- ZrC (space group Fm-3m): PBEsol on rescaled r2SCAN geometries formation enthalpy -0.9 eV per atom [experimental value: formation enthalpy = -207.1 kJ/mol (298 K)]
- Mo₄P₃ (space group Pnma): RPBE//rev-vdW-DF2 (remark: not checked against measurements) formation enthalpy (from solid Mo and black phosphorus) -0.6 eV per atom
- molybdenum mononitride (space group Pnma): r²SCAN formation enthalpy -0.5 eV per atom [experimental value: MoN (phase not stated): formation enthalpy = -17 kcal/mol, or -0.369 eV/atom]
- Th2S3-type dititanium trioxide (space group Pnma): r2SCAN+rVV10//rev-vdW-DF2 (remark: not checked against measurements) formation enthalpy -3.3 eV per atom [experimental value: Ti2O3 (R-3c): formation enthalpy = -1535.5 kJ/mol (298 K)]
- tungsten silicide (space group I4/mmm): PBEsol on r2SCAN geometries formation enthalpy -0.5 eV per atom [experimental value: formation enthalpy = -22.4 kcal/mol, or -0.324 eV/atom (tetragonal)]